DFT results

At the DFT-r2SCAN level, Li3Cu3Ta2S8 (space group I222) shows a shortest Ta–S distance of 2.29 Å, a shortest Cu–S distance of 2.31 Å and a shortest Li–S distance of 2.48 Å. According to DFT-r2SCAN, ScHfNi4Ga2 (space group P-6m2) has a Vzz(Sc) of -2.62 ×10²¹ V/m², a Sc-site field-gradient asymmetry parameter of 0.00, a Sc quadrupolar coupling constant CQ (absolute value) of 13.9 MHz, a frequency of the uppermost Sc NQR line of 2.98 MHz, a Vzz(Hf) of -12.0 ×10²¹ V/m² and a Hf-site field-gradient asymmetry parameter of 0.00.